Calculated properties

We ran r2SCAN meta-GGA on the rubidium tin chloride RbSn₂Cl₅ [I4/mcm, #140] and found that its r2SCAN gap without the coupling is 3.23 eV. When Ca2BiAt [R-3m] is calculated with r2SCAN meta-GGA, the r2SCAN gap without the coupling is 1.32 eV. When FrAl(NH₂)₄ [P4/n, #85] is calculated with r2SCAN meta-GGA, the r2SCAN gap without the coupling is 3.77 eV. When KTlCdGeTe₄ [I222, #23] is calculated with r2SCAN meta-GGA, the r2SCAN gap without the coupling is 1.09 eV. When CaY₂Se₂S₂ [P2/m, #10] is calculated with r2SCAN meta-GGA, the r2SCAN gap without the coupling is 1.83 eV. We ran r2SCAN meta-GGA on LiTl(NO₃)₂ [C2/c, #15] and found that its r2SCAN gap without the coupling is 3.56 eV. When spinel CuAl₅S₈ is calculated with r2SCAN meta-GGA, the r2SCAN gap without the coupling is 1.78 eV. We ran r2SCAN meta-GGA on Rb₂TaOCl₅ [I4mm, #107] and found that its r2SCAN gap without the coupling is 2.97 eV. We ran r2SCAN meta-GGA on the barium gallium iodide BaGa₂I₄ [C2/m, #12] and found that its r2SCAN gap without the coupling is 2.57 eV. When the lutetium copper sulfide LuCuS₂ [Pnma, #62] is calculated with r2SCAN meta-GGA, the r2SCAN gap without the coupling is 1.93 eV. When KLiWO4·H2O [Pbca] is calculated with r2SCAN meta-GGA, the r2SCAN gap without the coupling is 5.74 eV. We ran r2SCAN meta-GGA on strontium tellurite [R3̄, #148] and found that its r2SCAN gap without the coupling is 3.87 eV. We ran r2SCAN meta-GGA on KMo2SbO8 [P-1] and found that its r2SCAN gap without the coupling is 2.62 eV. We ran r2SCAN meta-GGA on the scandium tungsten oxide Sc₂WO₆ [P321, #150] and found that its r2SCAN gap without the coupling is 3.49 eV. When Ca2W3O8 [Cm] is calculated with r2SCAN meta-GGA, the r2SCAN gap without the coupling is 1.19 eV. When (XeF₂)(N₂O₄) [P1̄, #2] is calculated with r2SCAN meta-GGA, the r2SCAN gap without the coupling is 2.78 eV.